DFT results

Cs3AlO3(100) (P21/c), top layer Cs, then O, from the bulk band edges by r2SCAN meta-GGA => valence band maximum below the vacuum level 2.5 eV
Sr2Sb2O2S3(010) (C2/m), top layer Sr2Sb2O2S3, then Sr2Sb2O2S3, from the bulk band edges by r2SCAN meta-GGA => valence band maximum below the vacuum level 4.0 eV
Zn2SeS(001) (P-4m2), top layer a half layer of Zn, then Se, from the bulk band edges by HSE06 hybrid DFT => valence band maximum below the vacuum level 6.0 eV
SnTe2S6(20-1) (C2/m), top layer 2 S, then S, from the bulk band edges by HSE06 hybrid DFT => valence band maximum below the vacuum level 6.3 eV
Sb2SeS2(100) (Pnma), top layer S, then SbS, from the bulk band edges by HSE06 hybrid DFT => valence band maximum below the vacuum level 5.1 eV
Cs2Mn3Te4 (Ibam), (010) surface, ending in Mn over CsTe2, from the bulk band edges by r2SCAN+rVV10 => valence band maximum below the vacuum level 5.2 eV
NbBr4 (C2/m), (001) surface, ending in 2 Br over Br, from the bulk band edges by HSE06 hybrid DFT => valence band maximum below the vacuum level 6.9 eV
Er3CuSiS7(10-10) (P63), top layer S, then S and Er, from the bulk band edges by r2SCAN meta-GGA (remark: 4f levels left out) => valence band maximum below the vacuum level 5.9 eV
Ba5Nb2O10(010) (Cmc21), top layer O, then 2 Ba and O, from the bulk band edges by r2SCAN meta-GGA => valence band maximum below the vacuum level 3.7 eV
Ba2FeSbS5(011) (Pnma), top layer BaS, then SbS2, from the bulk band edges by r2SCAN+rVV10 => valence band maximum below the vacuum level 4.6 eV
jeremejevite (Al6(BO3)5F3), (0001) facet, top layer BO3, then 3 Al, from the bulk band edges by r2SCAN meta-GGA => valence band maximum below the vacuum level 8.4 eV
Ba2La(CO3)3F(100) (P21/m), top layer 2 O, then O, from the bulk band edges by HSE06 hybrid DFT => valence band maximum below the vacuum level 7.0 eV
ZnAlON(010) (Pmc21), top layer O, then Al, from the bulk band edges by HSE06 hybrid DFT => valence band maximum below the vacuum level 6.3 eV
BaBi2B4O10(001) (P21/c), top layer O, then BO3, BiO, BaBi, O, B, 2 B, O, O, 2 O, 2 O, O, O, 2 B, B, O and BaBi2O, from the bulk band edges by r2SCAN meta-GGA => valence band maximum below the vacuum level 5.8 eV
LaBN2(1-10) (P-1), top layer N, then B2N, from the bulk band edges by r2SCAN meta-GGA => valence band maximum below the vacuum level 4.2 eV
Rb2U2O7 (P21/c), (010) surface, ending in 2 O over RbUO, from the bulk band edges by r2SCAN meta-GGA => valence band maximum below the vacuum level 4.4 eV